Calculated properties

According to binary-encounter-Bethe (BEB) theory on Hartree-Fock orbitals with an ωB97M-V threshold, gaseous CHCl2I (name: dichloroiodomethane) (remark: not checked against measurements) has a total electron impact ionisation cross-section at 70 eV of 13.1 Å², a total electron impact ionisation cross-section at 100 eV of 12.4 Å², a total electron impact ionisation cross-section at 200 eV of 9.44 Å², a total electron impact ionisation cross-section at 500 eV of 5.35 Å² and a total electron impact ionisation cross-section at 1000 eV of 3.19 Å².
According to binary-encounter-Bethe (BEB) theory on Hartree-Fock orbitals with an ωB97M-V threshold, gaseous RhCl(NH2) (name: amidochlororhodium) (remark: not checked against measurements; Hartree-Fock's electronic state may differ from DFT's; a ground state's spin is unsure) has a total electron impact ionisation cross-section at 70 eV of 11.0 Å², a total electron impact ionisation cross-section at 100 eV of 10.8 Å², a total electron impact ionisation cross-section at 200 eV of 8.81 Å², a total electron impact ionisation cross-section at 500 eV of 5.29 Å² and a total electron impact ionisation cross-section at 1000 eV of 3.24 Å².
According to binary-encounter-Bethe (BEB) theory on Hartree-Fock orbitals with an ωB97M-V threshold, gaseous AuI (name: gold monoiodide) (remark: not checked against measurements; its ionization threshold is unsure; Hartree-Fock's electronic state may differ from DFT's) has a total electron impact ionisation cross-section at 70 eV of 11.5 Å², a total electron impact ionisation cross-section at 100 eV of 10.8 Å², a total electron impact ionisation cross-section at 200 eV of 8.32 Å², a total electron impact ionisation cross-section at 500 eV of 4.83 Å² and a total electron impact ionisation cross-section at 1000 eV of 2.92 Å².
According to binary-encounter-Bethe (BEB) theory on Hartree-Fock orbitals with an ωB97M-V threshold, gaseous SbI (name: antimony monoiodide) (remark: not checked against measurements) has a total electron impact ionisation cross-section at 70 eV of 10.3 Å², a total electron impact ionisation cross-section at 100 eV of 9.17 Å², a total electron impact ionisation cross-section at 200 eV of 6.45 Å², a total electron impact ionisation cross-section at 500 eV of 3.46 Å² and a total electron impact ionisation cross-section at 1000 eV of 2.02 Å².
At the binary-encounter-Bethe (BEB) theory on Hartree-Fock orbitals with an ωB97M-V threshold level, gaseous SiFClBr (name: bromochlorofluorosilyl radical) (remark: not checked against measurements) shows a total electron impact ionisation cross-section at 70 eV of 10.1 Å², a total electron impact ionisation cross-section at 100 eV of 9.76 Å², a total electron impact ionisation cross-section at 200 eV of 7.68 Å², a total electron impact ionisation cross-section at 500 eV of 4.49 Å² and a total electron impact ionisation cross-section at 1000 eV of 2.72 Å².
According to binary-encounter-Bethe (BEB) theory on Hartree-Fock orbitals with an ωB97M-V threshold, gaseous SeH (name: selenium monohydride) (remark: not checked against measurements) has a total electron impact ionisation cross-section at 70 eV of 4.64 Å², a total electron impact ionisation cross-section at 100 eV of 4.26 Å², a total electron impact ionisation cross-section at 200 eV of 3.11 Å², a total electron impact ionisation cross-section at 500 eV of 1.70 Å² and a total electron impact ionisation cross-section at 1000 eV of 1.00 Å².
According to binary-encounter-Bethe (BEB) theory on Hartree-Fock orbitals with an ωB97M-V threshold, gaseous ZrCl3(acac) (name: (acetylacetonato)trichlorozirconium) (remark: not checked against measurements; Hartree-Fock's electronic state may differ from DFT's) has a total electron impact ionisation cross-section at 70 eV of 25.3 Å², a total electron impact ionisation cross-section at 100 eV of 25.0 Å², a total electron impact ionisation cross-section at 200 eV of 20.1 Å², a total electron impact ionisation cross-section at 500 eV of 12.0 Å² and a total electron impact ionisation cross-section at 1000 eV of 7.28 Å².
At the binary-encounter-Bethe (BEB) theory on Hartree-Fock orbitals with an ωB97M-V threshold level, gaseous PEt (name: ethylphosphorus) (remark: not checked against measurements) shows a total electron impact ionisation cross-section at 70 eV of 9.43 Å², a total electron impact ionisation cross-section at 100 eV of 8.92 Å², a total electron impact ionisation cross-section at 200 eV of 6.79 Å², a total electron impact ionisation cross-section at 500 eV of 3.85 Å² and a total electron impact ionisation cross-section at 1000 eV of 2.30 Å².